First-principles data

With r2SCAN meta-GGA, we obtain for GeNiTe in Pc, #7 (nonmagnetic calculation) a V/N of 18.7 Å³ per atom.

With r2SCAN+U, we obtain for AgCl8CrLi4 in Cmmm, #65 a V/N of 19.8 Å³ per atom.